Calculated properties

We ran GW (G₀W₀@PBEsol) on monoclinic CdSnMg$_{2}$Se$_{4}$ in No. 12 (-1.5% isotropic strain within the (010) plane) and found that its calculated smallest direct gap is 2.074 eV.